Calculated properties

compound; case; method; result
the intermediate in the aqueous oxidation of the Si-Ge bond of SiH2(GeH3)-GeH3 (a cluster model of SiGe) by HO2⁻; "3 further explicit waters, etchant at 1 mol/L, multistep oxidation; at this point: adduct"; B3LYP-D4/C-PCM; "Si(central)–Ge(leaving) bond length 2.409 angstrom; length of the new Si-O bond 1.847 angstrom; angle between the newly formed bond and the leaving-group bond 87 deg"
first intermediate in the aqueous cleavage of the Si-Ge bond of SiF3-GeH3 (a cluster model of SiGe) by F⁻; "3 further explicit waters, etchant at 1 mol/L, associative path; at this point: adduct"; B3LYP-D4/C-PCM; Si(central)–Ge(leaving) bond length 2.392 angstrom
the second transition state in the aqueous oxidation of the Si-Ge bond of SiH(GeH3)(OH)-GeH3 (a cluster model of SiGe) by HO2⁻; "3 further explicit waters, etchant at 1 mol/L, multistep oxidation; at this point: Ge-O forms, Si-Ge breaks, O-O breaks and H transfer"; B3LYP-D4/C-PCM; "Si(central)–Ge(leaving) bond length 2.597 angstrom; unsigned wavenumber of the imaginary mode 396 cm-1"
intermediate IM2 in the Si-Ge bond-breaking reaction of NH2O⁻(aq) with the SiGe model cluster SiH2(GeH3)-GeH3; "3 further explicit waters, etchant at 1 mol/L, associative path; at this point: with the bond broken and a new group on the center"; B3LYP-D4/C-PCM; "Si(central)–Ge(leaving) bond length 3.338 angstrom; length of the new Si-O bond 1.709 angstrom; angle between the newly formed bond and the leaving-group bond 163 deg"
the first transition state in the aqueous cleavage of the Si-Ge bond of Si(OSiH3)2(GeH3)-GeH3 (a cluster model of SiGe under its native oxide) by HF2⁻; "3 further explicit waters, etchant at 1 mol/L, associative path; at this point: Si-F forms"; B3LYP-D4/C-PCM; "Si(central)–Ge(leaving) bond length 2.389 angstrom; unsigned wavenumber of the imaginary mode 66 cm-1; bond-forming Si–F distance 2.274 angstrom; forming bond–leaving group bond angle 79 deg"
second intermediate in the aqueous cleavage of the Si-Ge bond of Si(GeH3)(OH)2-GeH3 (a cluster model of SiGe) by two HF; "3 further explicit waters, etchant at 1 mol/L, its parts already together, associative path; at this point: with the bond broken and a new group on the center"; B3LYP-D4/C-PCM; "Si(central)–Ge(leaving) bond length 4.220 angstrom; length of the new Si-F bond 1.623 angstrom; angle between the newly formed bond and the leaving-group bond 134 deg"
intermediate in the aqueous oxidation of the Si-Ge bond of SiH3-GeH3 (a cluster model of SiGe) by H2O2; "3 further explicit waters, etchant at 1 mol/L, multistep oxidation; at this point: adduct"; B3LYP-D4/C-PCM; "Si(central)–Ge(leaving) bond length 2.408 angstrom; length of the new Si-O bond 2.046 angstrom; angle between the newly formed bond and the leaving-group bond 84 deg"
intermediate IM2 in the Si-Ge bond-breaking reaction of OH⁻(aq) with the SiGe model cluster Si(GeH3)2(OH)-GeH3; "3 further explicit waters, etchant at 1 mol/L, associative path; at this point: with the bond broken and a new group on the center"; B3LYP-D4/C-PCM; Si(central)–Ge(leaving) bond length 4.121 angstrom
intermediate in the aqueous oxidation of the Si-Ge bond of SiH(GeH3)(SiH3)-GeH3 (a cluster model of SiGe) by H2O2; "3 further explicit waters, etchant at 1 mol/L, multistep oxidation; at this point: adduct"; B3LYP-D4/C-PCM; "Si(central)–Ge(leaving) bond length 2.407 angstrom; length of the new Si-O bond 1.950 angstrom; angle between the newly formed bond and the leaving-group bond 86 deg"
solute SiH2(OH)-Ge(SiH3)3 in liquid H2O; reactant, before attack at the bond written as a dash; B3LYP-D4/C-PCM; Si(central)–Ge(leaving) bond length 2.392 angstrom
the second intermediate in the aqueous cleavage of the Si-Ge bond of SiH(GeH3)(OH)-GeH3 (a cluster model of SiGe) by HF; "3 further explicit waters, etchant at 1 mol/L, associative path; at this point: with the bond broken and a new group on the center"; B3LYP-D4/C-PCM; "Si(central)–Ge(leaving) bond length 4.516 angstrom; length of the new Si-F bond 1.644 angstrom; angle between the newly formed bond and the leaving-group bond 96 deg"
the first transition state in the aqueous cleavage of the Si-Ge bond of Si(GeH3)3-GeH3 (a cluster model of SiGe) by OH⁻; "3 further explicit waters, etchant at 1 mol/L, associative path; at this point: Si-O forms"; B3LYP-D4/C-PCM; "Si(central)–Ge(leaving) bond length 2.468 angstrom; unsigned wavenumber of the imaginary mode 125 cm-1; bond-forming Si–O distance 2.312 angstrom; forming bond–leaving group bond angle 180 deg"
the first intermediate in the aqueous cleavage of the Si-Ge bond of SiH2(GeH3)-GeH3 (a cluster model of SiGe) by F⁻ with NH4⁺; "3 further explicit waters, etchant at 1 mol/L, its parts already together, direct path with no adduct; at this point: with the bond broken and a new group on the center"; B3LYP-D4/C-PCM; "Si(central)–Ge(leaving) bond length 3.608 angstrom; length of the new Si-F bond 1.677 angstrom; angle between the newly formed bond and the leaving-group bond 162 deg"
fourth transition state in the aqueous cleavage of the Si-Ge bond of SiH2F-GeH3 (a cluster model of SiGe) by F⁻; "3 further explicit waters, etchant at 1 mol/L, associative path; at this point: H transfer"; B3LYP-D4/C-PCM; "Si(central)–Ge(leaving) bond length 4.248 angstrom; unsigned wavenumber of the imaginary mode 1233 cm-1"
TS1 for Si–Ge cleavage by HF in the SiGe cluster model SiH3-GeH3 in aqueous solution; "3 further explicit waters, etchant at 1 mol/L, associative path; at this point: Si-F forms and 2 H transfers"; B3LYP-D4/C-PCM; "Si(central)–Ge(leaving) bond length 2.518 angstrom; unsigned wavenumber of the imaginary mode 32 cm-1; bond-forming Si–F distance 1.861 angstrom; forming bond–leaving group bond angle 179 deg"
first-formed intermediate in the aqueous reaction of HF2⁻ with the SiGe model cluster SiH2F-GeH3 that breaks the silicon–germanium bond; "3 further explicit waters, etchant at 1 mol/L, associative path; at this point: adduct"; B3LYP-D4/C-PCM; Si(central)–Ge(leaving) bond length 2.400 angstrom